Computed values

Calculations on Co<sub>2</sub>RhIr in R-3m, #166 with LDA (remark: doubtful: it includes the strain energy of another functional's geometry) yield a ΔH<sub>f</sub> of 0.1 eV atom⁻¹.
With rVV10, we obtain for PtWSe<sub>4</sub> in P2/m, #10 a ΔH<sub>f</sub> of -0.2 eV atom⁻¹.